Computed values

| Compound | Symmetry | Case | Functional | Remark | Result |
|---|---|---|---|---|---|
| Ti4AlC2O | P-6m2, hexagonal | at the lattice parameters of Ti4GaC2O | r2SCAN | - | near-Fermi-level density of states (DOS, window half-width ≈ 0.2 eV) 0.360 states/eV per atom; Hill shear modulus 143.7 GPa; Hill-averaged Young's modulus 344.3 GPa; C11 394.1 GPa; C12 84.73 GPa; C13 92.99 GPa |
| ScTa2Ga4 | I4/mmm, tetragonal | biaxial ε_∥ = +1.5%, (001) plane | r2SCAN+SOC | - | near-Fermi-level density of states (DOS, window half-width ≈ 0.2 eV) 0.362 states/eV per atom; energy difference ΔE with respect to the unstrained lattice 6.811 meV atom⁻¹; average in-plane normal stress (+ tensile, − compressive) 4.176 GPa |
| V4TaIr5 | P4/mmm, tetragonal | at the lattice parameters of V4CrIr5 | r2SCAN | - | near-Fermi-level density of states (DOS, window half-width ≈ 0.2 eV) 0.950 states/eV per atom |
| Li3Zn | Fm-3m, cubic | - | PBEsol | - | near-Fermi-level density of states (DOS, window half-width ≈ 0.2 eV) 0.455 states/eV per atom; Fermi velocity averaged over the Fermi surface 7.425 10⁵ m/s; Hill shear modulus 9.38 GPa; Hill-averaged Young's modulus 25.04 GPa; C11 28.07 GPa; C12 23.77 GPa |
| SrYMg4Pt2 | Amm2, orthorhombic | uniaxial [100] strain of +2% | r2SCAN | - | near-Fermi-level density of states (DOS, window half-width ≈ 0.2 eV) 0.535 states/eV per atom; energy difference ΔE with respect to the unstrained lattice 1.757 meV atom⁻¹; axial stress under uniaxial loading (tensile positive) 1.187 GPa |
| NiSi | Pmmn, orthorhombic | +2.4% [100]/[001] shear strain | LDA | - | near-Fermi-level density of states (DOS, window half-width ≈ 0.2 eV) 0.281 states/eV per atom; Fermi velocity averaged over the Fermi surface 5.880 10⁵ m/s |
| Zr2MoSi2 | P4/mbm | - | r2SCAN | - | near-Fermi-level density of states (DOS, window half-width ≈ 0.2 eV) 0.340 states/eV per atom |
| MoPt3Si5 | P3m1, trigonal | - | LDA | - | near-Fermi-level density of states (DOS, window half-width ≈ 0.2 eV) 0.491 states/eV per atom |
| Ca3Hg3As2Sb | P-62m, hexagonal | - | r2SCAN | doubtful | near-Fermi-level density of states (DOS, window half-width ≈ 0.2 eV) 0.259 states/eV per atom |
| Ta3ZnN | Cmcm, orthorhombic | external pressure of 6 GPa | HSE06 | - | near-Fermi-level density of states (DOS, window half-width ≈ 0.2 eV) 0.271 states/eV per atom |
| ordered FeCu2In0.5Ga0.5 | P4/mmm, tetragonal | - | MGGAC | - | near-Fermi-level density of states (DOS, window half-width ≈ 0.2 eV) 0.562 states/eV per atom; spin polarization P close to the Fermi level -49.09 %; largest single-site spin moment (m_max) 2.903 μB |
| CaNi3Si2 | P6/mmm, hexagonal | biaxial ε_∥ = -1%, (10-10) plane | OFR2 | - | near-Fermi-level density of states (DOS, window half-width ≈ 0.2 eV) 0.614 states/eV per atom |
| Nb2C | P-3m1, trigonal | ε_biax = +2.25% in the (10-10) plane, all other strains zero | r2SCAN | - | near-Fermi-level density of states (DOS, window half-width ≈ 0.2 eV) 0.318 states/eV per atom; Fermi velocity averaged over the Fermi surface 3.395 10⁵ m/s; energy difference ΔE with respect to the unstrained lattice 23.51 meV atom⁻¹; average in-plane normal stress (+ tensile, − compressive) 11.16 GPa |
| V5Se2 | I4/mmm, tetragonal | - | r2SCAN+D3(BJ) | - | near-Fermi-level density of states (DOS, window half-width ≈ 0.2 eV) 0.866 states/eV per atom |
| USi3 | Pm-3m | - | OFR2 | - | near-Fermi-level density of states (DOS, window half-width ≈ 0.2 eV) 0.741 states/eV per atom; Fermi velocity averaged over the Fermi surface 4.352 10⁵ m/s |
| Sc2CrCo3 | R-3m | - | WC | - | near-Fermi-level density of states (DOS, window half-width ≈ 0.2 eV) 0.811 states/eV per atom |